a mean-field microkinetic model on optB88-vdW//rev-vdW-DF2 (worse than guessing on published processes) run on thermal ALD of Rh on Rh(111) using Rh(acac)(CO)₂ and Zn(C₂H₅)₂, doses: 10 Pa for 2 s then 100 Pa for 10 s, with 5 s purges, acac: acetylacetonate (remark: this model missed its lab check; the model has no sink for the precursor's carbon, so any that stays limits growth; saturation is unsure, as dense layers rebuild the surface; no growth of Rh, with solid C favoured; that may be false, as this functional puts deposition too far uphill) finished: net Rh GPC at 100 °C = 0.00 atoms/nm², net Rh GPC at 200 °C = 0.00 atoms/nm²